Formula; Symmetry; Method; Calculated VBM–CBM gap [eV]
Na2Se2O7; #2; DFT-HSE06; 5.18
Gd7CoSc8O16; R-3m; DFT-r2SCAN; 0.00
BaAg2S2; P-3m1; DD-r2SCANH with spin-orbit coupling; 2.31
Cu2Al2SeS3; C2; an optimally tuned hybrid with spin-orbit coupling; 3.21
Zr3TeCl7; #164; DFT-HSE06; 1.11
AuSO4; #61; DFT-HSE06; 3.12
Sr2BN2F; Pnma; DFT-HSE06; 3.77
Cu2ZrSe3; #12; DFT-HSE06; 1.00